The reaction GeH4(g) → GeH3* + H* (dissociative adsorption) at the two atoms of one dimer (bare Si and bare Si) on clean Si(001)-2×1, strained by −3.0% in its plane (2.22 nm² cell) was studied in transition-state theory on rev-vdW-DF2//r2SCAN+rVV10 (remark: r2SCAN+rVV10 missed its lab check on barriers), where its log rate (base 10, s⁻¹ per free site) with the gas at 1 Torr as the initial state, at 400 °C equals 2.3, its log rate (base 10, s⁻¹ per free site) with the gas at 1 Torr as the initial state, at 600 °C equals 2.5, its log rate (base 10, s⁻¹ per free site) with the gas at 1 Torr as the initial state, at 800 °C equals 2.7, its log rate (base 10, s⁻¹ per free site) with the gas at 1 Torr as the initial state, at 1000 °C equals 2.8, its log10 of the rate coefficient in s⁻¹ for crossing the barrier out of the adsorbed state at 400 °C equals 9.1 and its log10 of the rate coefficient in s⁻¹ for crossing the barrier out of the adsorbed state at 600 °C equals 9.8.

The reaction O-SiMe3* + BCl3 → O-BCl2* + SiMe3Cl (inhibitor's displacement; following O-H* + SiMe3(NMe2) → O-SiMe3* + HNMe2; the grafted Si is bonded to one O of the surface) on α-cristobalite SiO<sub>2</sub>(101) surface with a single-silanol density of 4.9 nm⁻² (surface supercell of 1.63 nm²) was studied in transition-state theory on ωB97M-V//r2SCAN+rVV10 (remark: not checked against measurements), where its log rate (base 10, s⁻¹ per free site) with the gas at 1 Torr as the initial state, at 100 °C equals -16.1, its log rate (base 10, s⁻¹ per free site) with the gas at 1 Torr as the initial state, at 200 °C equals -12.9, its log rate (base 10, s⁻¹ per free site) with the gas at 1 Torr as the initial state, at 300 °C equals -10.7, its log rate (base 10, s⁻¹ per free site) with the gas at 1 Torr as the initial state, at 400 °C equals -9.2, its log10 of the rate coefficient in s⁻¹ for crossing the barrier out of the adsorbed state at 100 °C equals -12.5 and its log10 of the rate coefficient in s⁻¹ for crossing the barrier out of the adsorbed state at 200 °C equals -7.4.